Calculated properties

| Compound | Space group | System | Method | Remark | Result |
|---|---|---|---|---|---|
| ordered Sn$_{0.5}$Ge$_{0.4}$Si$_{0.1}$ | Imm2, no. 44 | 2 GPa | PBEsol | - | volume 27.2 Å3/atom |
| Y$_{3}$Sc$_{2}$GaN$_{6}$ | P3m1, no. 156 | fixed Y$_{3}$Sc$_{2}$InN$_{6}$ cell | TASK | - | calculated energy band gap 1.24 eV |
| LaYCo | Immm, no. 71 | - | r2SCAN | without LO-TO splitting | highest-frequency Γ mode without LO–TO splitting 179 cm-1 |
| VSeTe | C2/m, no. 12 | - | PBEsol | - | mean bond length between the V site and its 6 nearest neighbours 2.565 Å |
| Y$_{2}$CuZnAs$_{2}$O$_{2}$ | P$\bar{4}$m2, no. 115 | under biaxial strain of +0.8% in the (110) plane | r2SCAN | - | average DOS within approximately ±0.2 eV of the Fermi level 0.177 states/eV per atom; elastic strain energy 1.052 meV per atom; mean in-plane stress σ$_{∥}$ (positive = tensile) 1.211 GPa |
| ordered Ga$_{0.75}$Al$_{0.25}$As$_{0.5}$Sb$_{0.5}$ | P3m1, no. 156 | under biaxial strain of -1% in the (11$\bar{2}$0) plane | PBEsol | - | minimum optical phonon frequency ω$_{min}$ at the Γ point (imaginary modes negative) 33.81 cm-1 |
| K2Ca2IBr5 | P1 | - | r2SCAN | - | effective mass of electrons 0.37 m0 |
| BaPbHf2O6 | Imm2 | - | PBEsol | without LO-TO splitting | highest-frequency Γ mode without LO–TO splitting 806 cm-1 |